First-principles data

Calculations on the (110) facet of Fe₅WSi₄ in #123 (3.8 Å slab) with DFT-PBEsol (remark: doubtful) yield a magnetic moment of 0.43 μB/atom.
With DFT-PBEsol, we obtain for a neutral Pd-on-Zr antisite in LaZrPd6 in P4/mmm (32-atom cell, from the pure elements) a formation energy of 3.86 eV.
With DD-RSH-CAM, we obtain for K4BeAs2 in R-3m a calculated widest gap near the Fermi level of 2.213 eV and a calculated gap between filled and empty levels of 2.213 eV.
Calculations on a neutral W vacancy (site 2 of 2) in Mn3WO6 in R-3 (40-atom cell, from the pure elements) with hybrid DFT (HSE06) (remark: not the ground state; doubtful: it includes the strain energy of another functional's geometry) yield a formation energy of 7.38 eV.